Calculated properties

Crystal	Case	Method	Remark	Result
gaseous Ge(vinyl)	name: vinylgermanium	G0W0@ωB97X-D3(BJ)//ωB97X-D3(BJ)	not checked against measurements	binding energy of the occupied level numbered 7 from the HOMO, degenerate sets counted once 15.1 eV; binding energy of the occupied level numbered 8 from the HOMO, degenerate sets counted once 16.5 eV; binding energy of the occupied level numbered 9 from the HOMO, degenerate sets counted once 19.2 eV; binding energy of the occupied level numbered 10 from the HOMO, degenerate sets counted once 24.3 eV
gaseous Hf(OMe)4(NCMe)	name: (acetonitrile)tetramethoxohafnium	G0W0@ωB97X-D3(BJ)//ωB97X-D3(BJ)	not checked against measurements	binding energy of the occupied level numbered 7 from the HOMO, degenerate sets counted once 14.4 eV; binding energy of the occupied level numbered 8 from the HOMO, degenerate sets counted once 14.4 eV; binding energy of the occupied level numbered 9 from the HOMO, degenerate sets counted once 14.6 eV; binding energy of the occupied level numbered 10 from the HOMO, degenerate sets counted once 14.8 eV; binding energy of the occupied level numbered 11 from the HOMO, degenerate sets counted once 14.9 eV; binding energy of the occupied level numbered 12 from the HOMO, degenerate sets counted once 15.7 eV